Simulation summary

With DFT (r2SCAN), we obtain for an O atom (neighbours Zn at 1.92 Å (which has 4 O), Ga at 1.99 Å (5 O), In at 2.05 Å (4 O), Zn at 2.14 Å (5 O); 1.76 Å from the defect) at an O vacancy (charge +2; the missing O was bonded to 2 In and 2 Zn; nearest metals Zn at 1.6 Å, Zn at 1.9 Å, In at 2.5 Å, In at 2.6 Å and Ga at 3.0 Å) in a-InGaZnO4 (cooling rate 270 K/ps) (remark: not checked against measurements; a learned potential made the glass; includes a lasting rearrangement of the glass; without the cell's charged background, about 0.2 eV higher per unit of positive charge; with the core hole its sign may differ) an initial-state O 1s binding-energy shift (relative to its element's mean in the defect-free film) of 0.43 eV and an initial-state O 1s binding-energy shift (relative to the same atom without the defect) of 0.38 eV.

With DFT (r2SCAN), we obtain for an O atom (bonded to 1 In, 1 Ga and 2 Zn; 3.46 Å from the defect) at interstitial H (charge -1; as a hydroxyl; nearest metals Zn at 2.5 Å, In at 2.7 Å, Ga at 2.8 Å, In at 2.8 Å and In at 3.0 Å) in amorphous In-Ga-Zn oxide (In:Ga:Zn = 1:3:2) (remark: not checked against measurements; a learned potential made the glass; metals trap two of the electrons, and in HSE06 such forms are almost never as stable as charge +1; includes a lasting rearrangement of the glass; without the cell's charged background, about 0.2 eV higher per unit of positive charge; with the core hole its sign may differ) an initial-state O 1s binding-energy shift (relative to its element's mean in the defect-free film) of 0.50 eV and an initial-state O 1s binding-energy shift (relative to the same atom without the defect) of -0.07 eV.

Calculations on an O atom (bonded to 1 In, 1 Ga and 2 Zn; 2.74 Å from the defect) at an O vacancy holding one H (charge +1; as H on metal; the missing O was bonded to 2 In and 2 Zn; nearest metals Zn at 1.9 Å, In at 2.0 Å, In at 2.2 Å, Zn at 2.4 Å and Zn at 3.0 Å) in amorphous multicomponent oxide with In, Ga and Zn cations in a mole ratio of 5:1:6 with DFT (r2SCAN) (remark: not checked against measurements; a learned potential made the glass; without the cell's charged background, about 0.2 eV higher per unit of positive charge; with the core hole its sign may differ) yield an initial-state O 1s binding-energy shift (relative to its element's mean in the defect-free film) of 0.60 eV and an initial-state O 1s binding-energy shift (relative to the same atom without the defect) of 0.22 eV.

Calculations on an O atom (bonded to 1 In, 1 Ga and 1 Zn; 2.72 Å from the defect) at interstitial H (charge -1; as H on metal; nearest metals Ga at 1.6 Å, Zn at 2.0 Å, Zn at 2.1 Å, Zn at 3.2 Å and Zn at 3.3 Å) in amorphous multicomponent oxide with In, Ga and Zn cations in a mole ratio of 1:3:6 with DFT (r2SCAN) (remark: not checked against measurements; a learned potential made the glass; usually not the lowest form at this charge; without the cell's charged background, about 0.2 eV higher per unit of positive charge; with the core hole its sign may differ) yield an initial-state O 1s binding-energy shift (relative to its element's mean in the defect-free film) of -0.53 eV and an initial-state O 1s binding-energy shift (relative to the same atom without the defect) of -0.62 eV.

Calculations on an O atom (bonded to 3 In and 1 Zn; to 3 In without the defect; 3.72 Å from the defect) at an O vacancy holding one H (charge +1; as H on metal; the missing O was bonded to 1 In, 1 Ga and 2 Zn; nearest metals In at 1.9 Å, Zn at 2.0 Å, Zn at 2.1 Å, Ga at 2.2 Å and Ga at 3.6 Å) in amorphous multicomponent oxide with In, Ga and Zn cations in a mole ratio of 2:1:1 with DFT (r2SCAN) (remark: not checked against measurements; a learned potential made the glass; without the cell's charged background, about 0.2 eV higher per unit of positive charge; with the core hole its sign may differ) yield an initial-state O 1s binding-energy shift (relative to its element's mean in the defect-free film) of -0.21 eV and an initial-state O 1s binding-energy shift (relative to the same atom without the defect) of 0.12 eV.

Calculations on an O atom (bonded to 3 Ga; 3.04 Å from the defect) at interstitial H (charge +1; as a hydroxyl; nearest metals Ga at 2.3 Å, Ga at 2.6 Å, Ga at 2.7 Å, Ga at 2.8 Å and Ga at 2.9 Å) in amorphous-phase Ga2O3 with DFT (r2SCAN) (remark: not checked against measurements; a learned potential made the glass; includes a lasting rearrangement of the glass; without the cell's charged background, about 0.2 eV higher per unit of positive charge; with the core hole its sign may differ) yield an initial-state O 1s binding-energy shift (relative to its element's mean in the defect-free film) of 0.07 eV and an initial-state O 1s binding-energy shift (relative to the same atom without the defect) of 0.04 eV.

With DFT (r2SCAN), we obtain for an O atom (neighbours Ga at 1.92 Å (which has 5 O), In at 2.15 Å (4 O), In at 2.16 Å (6 O), In at 2.31 Å (6 O); 2.29 Å from the defect) at an O vacancy holding one H (charge +1; as H on metal; the missing O was bonded to 3 In; nearest metals In at 1.9 Å, In at 2.2 Å, In at 2.8 Å, In at 3.3 Å and In at 3.6 Å) in amorphous multicomponent oxide with In, Ga and Zn cations in a mole ratio of 10:1:1 (remark: not checked against measurements; a learned potential made the glass; without the cell's charged background, about 0.2 eV higher per unit of positive charge; with the core hole its sign may differ) an initial-state O 1s binding-energy shift (relative to its element's mean in the defect-free film) of 0.32 eV and an initial-state O 1s binding-energy shift (relative to the same atom without the defect) of 0.48 eV.

Calculations on an O atom (bonded to 2 In and 1 Zn; 3.84 Å from the defect) at an O vacancy holding one H (charge -1; as H on metal; the missing O was bonded to 2 In and 2 Zn; nearest metals In at 2.2 Å, In at 2.2 Å, Zn at 2.5 Å, Zn at 2.9 Å and Zn at 3.0 Å) in amorphous multicomponent oxide with In, Ga and Zn cations in a mole ratio of 2:1:2 with DFT (r2SCAN) (remark: not checked against measurements; a learned potential made the glass; it may ionize in a larger cell; metals trap two of the electrons, and in HSE06 such forms are almost never as stable as charge +1; includes a lasting rearrangement of the glass; without the cell's charged background, about 0.2 eV higher per unit of positive charge; with the core hole its sign may differ) yield an initial-state O 1s binding-energy shift (relative to its element's mean in the defect-free film) of -0.50 eV and an initial-state O 1s binding-energy shift (relative to the same atom without the defect) of 0.05 eV.

With DFT (r2SCAN), we obtain for an O atom (bonded to 4 Zn; 3.42 Å from the defect) at an O vacancy (charge +2; the missing O was bonded to 1 In, 1 Ga and 2 Zn; nearest metals Zn at 1.7 Å, Zn at 2.1 Å, Ga at 2.3 Å, In at 2.7 Å and Zn at 3.1 Å) in amorphous multicomponent oxide with In, Ga and Zn cations in a mole ratio of 1:1:4 (remark: not checked against measurements; a learned potential made the glass; without the cell's charged background, about 0.2 eV higher per unit of positive charge; with the core hole its sign may differ) an initial-state O 1s binding-energy shift (relative to its element's mean in the defect-free film) of 0.43 eV and an initial-state O 1s binding-energy shift (relative to the same atom without the defect) of -0.06 eV.

With DFT (r2SCAN), we obtain for an O atom (bonded to 2 Ga and 1 Zn; 2.49 Å from the defect) at an O vacancy holding two H (charge 0; as two H on metals; the missing O was bonded to 2 In, 1 Ga and 1 Zn; nearest metals Zn at 1.9 Å, Ga at 2.1 Å, In at 2.5 Å, In at 3.1 Å and In at 3.6 Å) in amorphous multicomponent oxide with In, Ga and Zn cations in a mole ratio of 3:2:1 (remark: not checked against measurements; a learned potential made the glass; with the core hole its sign may differ) an initial-state O 1s binding-energy shift (relative to its element's mean in the defect-free film) of -0.04 eV and an initial-state O 1s binding-energy shift (relative to the same atom without the defect) of -0.19 eV.

Calculations on an O atom (bonded to 2 Ga and 2 Zn; 2.60 Å from the defect) at an O vacancy holding one H (charge +1; as H on metal; the missing O was bonded to 3 Ga; nearest metals Ga at 1.9 Å, Ga at 2.4 Å, Ga at 2.6 Å, Ga at 3.0 Å and Zn at 3.3 Å) in a-Ga-Zn-O (cation ratio Ga:Zn = 2:1) with DFT (r2SCAN) (remark: not checked against measurements; a learned potential made the glass; includes a lasting rearrangement of the glass; without the cell's charged background, about 0.2 eV higher per unit of positive charge; with the core hole its sign may differ) yield an initial-state O 1s binding-energy shift (relative to its element's mean in the defect-free film) of -0.74 eV and an initial-state O 1s binding-energy shift (relative to the same atom without the defect) of -0.33 eV.

Calculations on an O atom (neighbours Zn at 1.99 Å (which has 4 O), In at 2.06 Å (4 O), In at 2.18 Å (5 O), In at 2.44 Å (5 O); 2.7 Å from the defect) at an O vacancy (charge 0; the missing O was bonded to 2 In and 1 Zn; nearest metals Zn at 1.6 Å, In at 1.9 Å, In at 2.3 Å, Zn at 2.7 Å and Zn at 3.1 Å) in a-In-Zn-O (cation ratio In:Zn = 1:3) with DFT (r2SCAN) (remark: not checked against measurements; a learned potential made the glass; it may ionize in a larger cell; with the core hole its sign may differ) yield an initial-state O 1s binding-energy shift (relative to its element's mean in the defect-free film) of 0.05 eV and an initial-state O 1s binding-energy shift (relative to the same atom without the defect) of 0.30 eV.

Calculations on an O atom (bonded to 2 Ga and 2 Zn; 2.81 Å from the defect) at interstitial H (charge -1; as a hydroxyl; nearest metals Zn at 2.4 Å, In at 2.7 Å, In at 2.8 Å, Ga at 2.9 Å and In at 3.1 Å) in amorphous multicomponent oxide with In, Ga and Zn cations in a mole ratio of 2:2:1 with DFT (r2SCAN) (remark: not checked against measurements; a learned potential made the glass; metals trap two of the electrons, and in HSE06 such forms are almost never as stable as charge +1; without the cell's charged background, about 0.2 eV higher per unit of positive charge; with the core hole its sign may differ) yield an initial-state O 1s binding-energy shift (relative to its element's mean in the defect-free film) of 1.07 eV and an initial-state O 1s binding-energy shift (relative to the same atom without the defect) of -0.09 eV.

With DFT (r2SCAN), we obtain for an O atom (bonded to 4 Zn; 3.17 Å from the defect) at an O vacancy holding one H (charge -1; as H on metal; the missing O was bonded to 4 Zn; nearest metals Zn at 1.8 Å, Zn at 1.9 Å, Zn at 2.1 Å, Zn at 2.7 Å and Zn at 3.1 Å) in a-In-Zn-O (cation ratio In:Zn = 1:5) (remark: not checked against measurements; a learned potential made the glass; it may ionize in a larger cell; metals trap two of the electrons, and in HSE06 such forms are almost never as stable as charge +1; without the cell's charged background, about 0.2 eV higher per unit of positive charge; with the core hole its sign may differ) an initial-state O 1s binding-energy shift (relative to its element's mean in the defect-free film) of 0.41 eV and an initial-state O 1s binding-energy shift (relative to the same atom without the defect) of 0.13 eV.

With DFT (r2SCAN), we obtain for an O atom (bonded to 3 In and 1 Zn; 3.45 Å from the defect) at an O vacancy (charge +2; the missing O was bonded to 3 In and 1 Ga; nearest metals In at 2.0 Å, In at 2.4 Å, In at 2.7 Å, Ga at 2.9 Å and In at 3.2 Å) in amorphous In-Ga-Zn oxide (In:Ga:Zn = 4:2:3) (remark: not checked against measurements; a learned potential made the glass; without the cell's charged background, about 0.2 eV higher per unit of positive charge; with the core hole its sign may differ) an initial-state O 1s binding-energy shift (relative to its element's mean in the defect-free film) of -0.25 eV and an initial-state O 1s binding-energy shift (relative to the same atom without the defect) of 0.08 eV.

Calculations on an O atom (bonded to 3 In and 1 Zn; 2.61 Å from the defect) at an O vacancy holding one H (charge -1; as H on metal; the missing O was bonded to 2 In, 1 Ga and 1 Zn; nearest metals Zn at 1.8 Å, In at 1.8 Å, Zn at 2.5 Å, In at 2.7 Å and In at 3.5 Å) in amorphous multicomponent oxide with In, Ga and Zn cations in a mole ratio of 4:1:1 with DFT (r2SCAN) (remark: not checked against measurements; a learned potential made the glass; it may ionize in a larger cell; metals trap two of the electrons, and in HSE06 such forms are almost never as stable as charge +1; without the cell's charged background, about 0.2 eV higher per unit of positive charge; with the core hole its sign may differ) yield an initial-state O 1s binding-energy shift (relative to its element's mean in the defect-free film) of -0.19 eV and an initial-state O 1s binding-energy shift (relative to the same atom without the defect) of 0.21 eV.

Calculations on an O atom (bonded to 1 In and 3 Zn; 3.05 Å from the defect) at an O vacancy holding one H (charge +1; as H on metal; the missing O was bonded to 1 In and 3 Zn; nearest metals Zn at 1.7 Å, In at 2.2 Å, Zn at 2.4 Å, Zn at 2.5 Å and In at 3.3 Å) in a-In-Zn-O (cation ratio In:Zn = 1:1) with DFT (r2SCAN) (remark: not checked against measurements; a learned potential made the glass; without the cell's charged background, about 0.2 eV higher per unit of positive charge; with the core hole its sign may differ) yield an initial-state O 1s binding-energy shift (relative to its element's mean in the defect-free film) of 0.11 eV and an initial-state O 1s binding-energy shift (relative to the same atom without the defect) of 0.07 eV.

Calculations on an O atom (bonded to 1 In and 3 Zn; to 1 In, 1 Ga and 2 Zn without the defect; 2.63 Å from the defect) at an O vacancy holding one H (charge -1; as H on metal; the missing O was bonded to 1 In, 1 Ga and 2 Zn; nearest metals Zn at 2.0 Å, Ga at 2.0 Å, In at 2.1 Å, Zn at 2.3 Å and Zn at 3.4 Å) in amorphous In-Ga-Zn oxide (In:Ga:Zn = 1:1:2) with DFT (r2SCAN) (remark: not checked against measurements; a learned potential made the glass; it may ionize in a larger cell; metals trap two of the electrons, and in HSE06 such forms are almost never as stable as charge +1; without the cell's charged background, about 0.2 eV higher per unit of positive charge; with the core hole its sign may differ) yield an initial-state O 1s binding-energy shift (relative to its element's mean in the defect-free film) of -0.04 eV and an initial-state O 1s binding-energy shift (relative to the same atom without the defect) of 0.14 eV.